Calculated properties

compound & space group & case & method & remark & result \\
\hline
Pt5PbP & P4/mmm & - & GAM & - & atomic volume 16.6 A^3/atom \\
HfTiFe3Sb2 & R3m, rhombohedral & - & LDA (VWN) & doubtful & electron band mass 2.41 mₑ \\
Al8PAs3Sb4 & C2, monoclinic & +1.5% uniaxial strain along [010] & DFT (r2SCAN) & - & directionally averaged hole effective mass (harmonic mean) 0.247 mₑ; ΔE vs. the undeformed cell 1.255 meV/atom; uniaxial stress (tension positive) 1.072 GPa \\
C16H4Cl4N4 & P-1, triclinic & +0.5% biaxial strain in the (010) plane & PBEsol0 & - & calculated E_g 2.92 eV \\
C4H15B11Br6Sn & P-1 & - & HSE06+D3 & - & electron band mass 0.93 mₑ \\
BaAg4Sn & F-43m, cubic & - & PET-OMat-S (machine-learned potential) & - & lowest Γ-point phonon frequency excluding acoustic modes (imaginary reported as negative) 52.27 cm^-1 \\
SrPbSn2O6 & I-42m, tetragonal & - & GW (G0W0@HSE06) & - & calculated E_g 3.81 eV \\
YRu3AlSn & P-6m2 & - & DFT (PBEsol) & - & mean density of states in a window of roughly ±0.4 eV centred on E_F 1.125 states/eV per atom \\
Ag2CdSiS2Se2 & C2, monoclinic & +0.8% uniaxial strain along [010] & B3LYP & - & calculated E_g 2.02 eV \\
Pt2CoAl3 & P4/mmm, tetragonal & - & DFT (r2SCAN) & - & ρ 11.01 g/cm3; mean nearest-neighbour distance 2.566 Å; lattice constant a 2.833 Å; c 9.958 Å; average of the 14 shortest interatomic distances from the Pt site 2.821 Å \\
Au3Cu3P2S8 & P1, triclinic & - & hybrid DFT (HSE06) & - & formation energy -0.22 eV atom⁻¹ \\
CdSn2O3 & P4mm & - & rev-vdW-DF2 & doubtful: the gap is so narrow that the bands may be inverted & electron band mass 0.69 mₑ \\
CoAl6 & R-3m & spins ferromagnetic & MS-PBEl & doubtful: it includes the strain energy of another functional's geometry & formation energy -0.09 eV atom⁻¹ \\
WAu2 & P6/mmm & - & MACE-MPA-0 (machine-learned potential) & - & atomic volume 16.7 A^3/atom \\
Li2YScTe4 & P2/m, monoclinic & - & DFT-LDA & - & formation energy -1.26 eV atom⁻¹ \\
Co3Ag2Cu & C2/m, monoclinic & on the lattice of Co3Pt2Cu & DFT (PBEsol) & - & net magnetization 0.79 μB/atom \\